Mg3Ga3Sn (#176) by r²SCAN -> dNN(Ga–Ga) 2.82 angstrom, minimum Mg–Ga interatomic distance 2.85 angstrom, minimum Mg–Sn interatomic distance 3.06 angstrom
Bi2CdS4 (C2/m) by r2SCAN+rVV10 -> energy above hull (E_hull) 0.0 meV/atom, E_coh 3.23 eV atom⁻¹, calculated density 6.41 g/cc, SOC-corrected formation energy -0.458 eV atom⁻¹